Q: What does HSE06-D3(BJ)//r²SCAN+rVV10 with a ωB97M-V cluster correction give for the etch step (*O)SiF3 + HF(g) + HF(g) → *OH + HF(g) + SiF4(g) (HF breaking the last Si-O back bond, with a second HF as the proton's relay; once the site has reacted with 2 HF) on (101) α-cristobalite SiO$_{2}$ bearing 4.9 NH$_{2}$ groups per nm² (lateral cell size: 1.63 nm²) (remark: not checked against measurements; a better way to the gas may need less; the surface is metastable, as it has a lower form)?
A: The desorption energy E$_{des}$ of both gas-phase products is 1.06 eV.